crystal & space group & theory & total magnetic moment per atom [μB per atom] \\
\hline
lead bromoiodide (PbIBr) & P2_1/m & rev-vdW-DF2 & 0.00 \\
CuZnTeI & P3m1 & HSE06 & 0.00 \\